1. the reaction Cu(CH3N(CH3)CH2C(CH3)O)(dmap)* → Cu(dmap)* + CH3N(CH3)CH2C(CH3)O* on Al/Cu-terminated θ-CuAl2(101), dmap: 1-dimethylamino-2-propoxide: RPBE//rev-vdW-DF2 (remark: this method puts whole depositions too far uphill; a bond is so stretched that an adsorbate may be little more than its pieces) ΔE_r (each adsorbed species calculated separately) -1.41 eV
2. a shorted capacitor of wurtzite Al0.67Sc0.33N (0001) between Pt(111) electrodes, 8 cation planes thick, ordered alloy with zigzag chains of the rarer cation, fcc Pt strained to fit the film, abrupt single-domain model, with Nb in place of the metal of the electrode's first plane at its top interface, polarized away from the top interface, at the interface that the polarization points toward: r2SCAN+rVV10 (remark: not checked against measurements; an electrode reconstructed) number of contacts per unit area between film Al and electrode Pt atoms 10.9 per nm², minimum Al(film)–Pt(electrode) interatomic distance d_min 2.50 Å, average length of interfacial contacts between Al atoms of the film and Pt atoms of the electrode 2.70 Å, number of contacts per unit area between film Sc and electrode Pt atoms 14.5 per nm², minimum Sc(film)–Pt(electrode) interatomic distance d_min 2.70 Å, average length of interfacial contacts between Sc atoms of the film and Pt atoms of the electrode 3.11 Å